crystal  system  method  remark  stable charge with the Fermi level at the VBM of orthorhombic HfO2 [e]  stable charge with the Fermi level at the CBM of orthorhombic HfO2 [e]
V_O–2F complex near the o-HfO$_2$(100)/a-SiO$_2$ interface  at a depth of 0.7 Å in orthorhombic HfO$_2$, measured from interface 1  TASK  one site in one model; shallow levels aren't counted; includes a wider rearrangement of the stack  2  -2
single oxygen vacancy near the interface between (100)-oriented orthorhombic HfO$_2$ and the amorphous Al$_2$O$_3$ beneath it  5.8 Å into orthorhombic HfO$_2$ from interface 2, site bonded to 3 Hf  DFT-r2SCAN  one site in one model; shallow levels aren't counted  2  -2